Calculated properties

A surface Ti atom (bonded to 5 N, and to Br of the adsorbate; level with the adsorbate-free surface's top heavy atom) beside reacted HBr (split into Br (on Ti) and H (on Ti)) on pristine TiN(100) (θ = 0.86 nm⁻²) was studied in r2SCAN+rVV10 (remark: other products may be lower), where its shortest bond length Ti-N equals 2.13 Å, its longest bond length Ti-N equals 2.17 Å and its bond length Ti-Br (to the adsorbate) equals 2.52 Å.